Simulation summary

Task: estimate the BEEF-vdW result for the Co-In compound CoIn₂ (space group P4/mmm, No. 123).
Answer: single-crystal elastic constant C13 48.53 GPa, single-crystal elastic constant C33 182.3 GPa, single-crystal elastic constant C44 32.17 GPa, Poisson's ratio νH in the Hill approximation 0.276, polycrystalline longitudinal elastic wave velocity vl 4.182 km s⁻¹ and transverse acoustic velocity vT in polycrystalline form 2.326 km s⁻¹

Task: estimate the DFT-PBEsol result for ScGa5N6 (space group P3m1).
Answer: single-crystal elastic constant C13 100.2 GPa, single-crystal elastic constant C33 331.7 GPa, single-crystal elastic constant C44 53.60 GPa, Poisson's ratio νH in the Hill approximation 0.306, polycrystalline longitudinal elastic wave velocity vl 7.113 km s⁻¹ and transverse acoustic velocity vT in polycrystalline form 3.760 km s⁻¹